rev-vdW-DF2 run on BiSeBr (space group R3m) finished: formation energy from the elements = -0.67 eV per atom
MACE-MPA-0+D3(BJ) (machine-learned potential) run on post-perovskite magnesium metasilicate finished: formation energy from the elements = -2.84 eV per atom [experimental value: MgSiO3 (enstatite, Pbca): formation enthalpy = -1545.6 kJ/mol (298 K, assessed for consistency with phase equilibria)]
HSE06 run on Sn6STe5 (space group P-3m1) finished: V/N = 30.7 Å3/atom
PBEsol run on tetragonal Na2TlPSe4 (space group I-42m) finished: effective mass of electrons = 0.88 m0
HSE06 run on monoclinic SrCa3Sn2O8 (space group Pm) finished: effective mass of electrons = 0.38 m0
PET-MAD-S 1.6 (machine-learned potential) run on monoclinic Cd2Hg2SeS2Te (space group Pm) finished: K_0 = 49 GPa
PBEsol run on monoclinic Ge2TeS2 (space group Cc) finished: average electronic part of the relative permittivity = 7.644, directionally averaged long-wavelength refractive index = 2.765
r2SCAN run on half-Heusler TiIrSb finished: V/N = 19.3 Å3/atom
PBEsol run on orthorhombic CdMnTe2 (space group Pmm2) (remark: not the ground state) finished: Θ_D (elastic) = 157.6 K
PBEsol run on monoclinic Co3Ag2Al (space group C2/m) finished: longitudinal sound velocity v_l (polycrystalline) = 5.070 km/s, polycrystalline shear wave velocity = 2.461 km/s, Θ_D (elastic) = 348.7 K
r2SCAN run on Cd3MgS2Se2 (space group P3m1) (remark: without LO-TO splitting) finished: ω_max(Γ) = 309 1/cm
PBEsol run on tetragonal LaAu2GeSi (space group I4mm) finished: computed energy band gap = 0.00 eV